PBEsol on r2SCAN geometries gives Y on Zr's site (2.9 Å into the monoclinic ZrO2(010) from the electrode's outer plane; nearest its centre are Y at 0.0 Å, O at 2.1 Å and O at 2.2 Å) in a stack of MIM structure with a monoclinic ZrO2(010) dielectric, TiN(001) electrodes and 5.5 × 10¹⁴ cm⁻² of excess O (remark: atoms' shifts narrowly missed their lab check; one small model of the interface) a defect-induced O 1s BE shift in the initial-state approximation (one atom, 2.1 Å from the defect center) of -0.19 eV, a defect-induced O 1s XPS binding energy shift in the initial-state approximation, averaged over 3 atoms located 2.2 Å from the center of the defect of -0.20 eV, a defect-induced O 1s BE shift in the initial-state approximation (one atom, 2.3 Å from the defect center) of -0.14 eV, a defect-induced O 1s core-level binding energy shift (initial-state approximation, single atom at 2.5 Å from the defect centre, lower-valued of 2 groups there) of -0.09 eV, a change in O 1s binding energy on introducing the defect (initial-state model, single atom, higher in value of 2 kinds of site 2.5 Å from the defect centre) of 0.13 eV and a defect-induced Ti 2p BE shift in the initial-state approximation (one atom, 3.2 Å from the defect center) of -0.08 eV.